Formula; Space group; Case; Functional; Remark; Formation energy [eV]
Y2CI2; P-3m1; neutral V_I, 45-atom cell, chemical potentials of the pure elements; DFT-LDA; doubtful: it includes the strain energy of another functional's geometry; 2.59
Mg2SiO4; I-42d; neutral Si_i, 56-atom cell, chemical potentials of the pure elements; r2SCAN+D3(BJ)-ATM; -; 6.25